{"formula": "β-Si3N4(0001) surface with 6.0 NH2 and 6.0 NH groups per nm²", "case": "surface N atom (bonded to H and Si, and to Ir of the adsorbate; accepting an H bond from N; 0.2 Å above the adsorbate-free surface's top heavy atom) beside the adsorbed product of the step N-H* + Ir(acac)3 → N-Ir(acac)2* + Hacac, 0.67 nm⁻² coverage", "xc": "PBEsol ΔSCF on r2SCAN+rVV10 geometries", "remark": "its lab check passed, but had no case like this; the product may have lower forms", "N 1s core-level binding energy (CLBE, from the surface's pre-adsorption vacuum level, aligned to one measured peak) [eV]": 400.45, "N 1s binding energy shift relative to the substrate peak [eV]": -0.10}
{"formula": "amorphous SiO2 with 4.1 Si-CH3 per nm²", "case": "N atom (in a molecule with no bond to the surface; bonded to H, C and N; donating an H bond to O) of intact adsorbed 1,2,4-triazole, coverage 0.69 per nm²", "xc": "HSE06 ΔSCF on r2SCAN+rVV10 geometries", "remark": "its lab check passed, but had no case like this; one small patch, and a learned potential made the glass", "N 1s core-level binding energy (CLBE, from the surface's pre-adsorption vacuum level, aligned to one measured peak) [eV]": 405.77}